Computed values

1. HgCd<sub>2</sub>O<sub>3</sub> [C2/m]: r2SCAN shear modulus 20 GPa, Young modulus 56 GPa
2. La<sub>4</sub>Ti<sub>5</sub>Si<sub>4</sub>O<sub>22</sub> [C2/m]: r2SCAN+U (remark: the magnetic order is undecided) magnetic moment per atom 0.06 μB per atom
3. Cd<sub>3</sub>BeSe<sub>4</sub> [I-42m]: HISS calculated electronic band gap at the HISS level 2.47 eV, offset of the lowest direct gap above the band gap calculated with HISS 0.00 eV
4. Zn3In2S6 [P3m1]: r2SCAN+rVV10 magnetic moment per atom 0.00 μB per atom
5. Ca<sub>3</sub>Ga<sub>4</sub> [Immm]: r2SCAN shear modulus 21 GPa, Young modulus 54 GPa
6. sillimanite (Al<sub>2</sub>SiO<sub>5</sub>), (100) face: r2SCAN surface energy 0.77 J/m2
7. ScC (scandium monocarbide) [Pnma]: PBEsol bulk elastic modulus 162 GPa
8. MnW<sub>7</sub>(P<sub>2</sub>O<sub>7</sub>)<sub>8</sub> [P-1]: HSE06 (remark: the magnetic order is undecided) magnetic moment per atom 0.21 μB per atom